Simulation summary

| crystal | system | functional | remark | Fermi level position above the In0.5Ga0.5As VBM where the stable charge state changes between 0 and -1 [eV] |
|---|---|---|---|---|
| an As dangling bond (backed by two Ga and one In) with added Cl near the interface of Al2O3 on In0.5Ga0.5As(110) | 0.6 Å into the In0.5Ga0.5As from interface 1, the upper (110) face of In0.5Ga0.5As against Al2O3 | TASK | one site in one model; one charge is only metastable; a lower structure may be missing; the passivant doesn't stay bonded at the defect; the defect moves or rebonds away from this site; its depth differs with its charge; the same calculation in HSE06 missed its lab check | -0.01 |